| Formula | Space group | Case | Theory | Remark | Result |
|---|---|---|---|---|---|
| fluorine-passivated α-Al₂O₃(0001) with 15.3 fluorine atoms per nm² | - | reaction AlBr2* + F* → Al vacancy + AlFBr2(g) at a top Al atom (originally bonded to 3 O and 3 F), surface unit cell of 1.37 nm² | RPBE//r2SCAN+rVV10 | not checked against measurements; a state may be metastable | energy required for desorption of the etch product -0.79 eV |
| Cu₂O(100) with bridging OH at an areal density of 5.6/nm², standing in for copper's native oxide | - | reaction Ru(chd)(CO)3 → Ru(chd)(CO)2* + CO (Ru(chd)(CO)3 = tricarbonyl(1,3-cyclohexadiene)ruthenium), 1.43 nm² surface unit cell | HSE06-D3(BJ)//r2SCAN+rVV10 | not checked against measurements | energy change of reaction from isolated reactants to adsorbed products 0.18 eV; reaction energy including product desorption, relative to the separated reactants 0.61 eV; net reaction energy with reactants and products at infinite separation and the surface annealed 0.42 eV; ΔE_des (gaseous product) 0.43 eV |
| chlorine-passivated silicon (001) surface with 2×1 periodicity | - | neutral Al atom on Si's site, surface cell area 2.36 nm² | HSE06-D3(BJ)//r2SCAN+rVV10 | r2SCAN+rVV10 missed its lab check; its electronic state is in doubt | E(top layer) − E(layer 9) -0.74 eV; E_seg(9→2), negative = favourable 0.00 eV; E_seg(9→3), inter-row site, negative = favourable -0.19 eV; segregation energy from the ninth to the third atomic layer (under a dimer row), negative if favourable 0.14 eV; fourth-layer segregation energy between the dimer rows, referenced to the ninth layer, negative if favourable -0.12 eV; ΔE(9→4) under a dimer row, negative when favorable 0.10 eV |
| diamond cubic Si | Fd-3m | Zn on Si's site next to a vacancy of Si, charge -2, spin 1, about C3v symmetry, nucleus: Si with 4 Si at 2.36 to 2.37 Å, 3.98 Å from the atom with the most spin, mean of 6 alike | hybrid DFT (HSE06) | rough, as it's sensitive to the k-mesh; the isotropic part lacks core polarization | ²⁹Si a_iso -11.8 MHz; ²⁹Si anisotropic hyperfine parameter b (with A∥ = a + 2b) -1.90 MHz |
| Si₀.₅Ge₀.₅(100)-(2×1) with the dangling bond of every dimer atom saturated by one H | - | S atom (in F4S, which has no bond to the surface; bonded to 4 F) of reacted SF6 (split into F4S (with no bond to the surface) and 2 × F (on Si)), at a coverage of 0.82/nm² | r2SCAN+rVV10 | one random arrangement of the alloy; other products may be lower | distance from S to its nearest bonded F neighbour 1.56 Å; distance from S to its farthest bonded F neighbor 1.69 Å; height relative to the topmost heavy atom of the surface before adsorption 3.1 Å |
| a shorted capacitor of polar (Pca21) Hf0.5Zr0.5O2 (001) between Mo(110) electrodes | - | 8 cation planes thick, ordered alloy, bcc Mo strained to fit the film, abrupt single-domain model, polarization counted from cubic fluorite, polarized from bottom to top, with one O vacancy between cation planes 2 and 3 from the bottom, on a site that is threefold in the bulk, one per 79 Å², neutral cell, planes counted from the interface that the polarization points away from | r2SCAN+rVV10 | not checked against measurements | cation ⟨q_Bader⟩ in cation layer 1 2.37 e; cation ⟨q_Bader⟩ in cation layer 2 2.66 e; cation ⟨q_Bader⟩ in cation layer 3 2.66 e; cation ⟨q_Bader⟩ in cation layer 4 2.67 e; cation ⟨q_Bader⟩ in cation layer 5 2.67 e; cation ⟨q_Bader⟩ in cation layer 6 2.67 e |
| the reaction Mo((CH3)3CN)2(N(CH3)2)2* → Mo((CH3)3CN)2(CH3NCH2)(N(CH3)2)* + H* on Mo(110) precovered with 11.4 Si per nm² | - | 1.75 nm² cell | harmonic transition-state theory on r2SCAN+rVV10//rev-vdW-DF2 | the same calculation in rev-vdW-DF2 missed its lab check on clean surfaces' barriers; the surface itself rearranges; the barrier may be too high, as the path starts above the reactants' lowest state; may be too fast, as any rise to the separated fragments isn't counted | log10(k1/s⁻¹), forward step, T = 200 °C 1.5; log10(k1/s⁻¹), forward step, T = 300 °C 3.6; log10(k1/s⁻¹), forward step, T = 400 °C 5.1 |
| Σ3 (557̄)/(1̄1̄3) [11̄0] asymmetric tilt grain boundary in gold, fcc phase | - | - | r2SCAN + Landauer transport | this method missed its lab check; a lower structure may exist; may depend on the cell's size | specific resistance 0.243 fΩ m²; average probability that an electron coming from the (557̄) grain is reflected 16.1 %; average probability that an electron coming from the (1̄1̄3) grain is reflected 18.6 %; Landauer conductance per unit area 0.7139 ×10¹⁵ S/m² |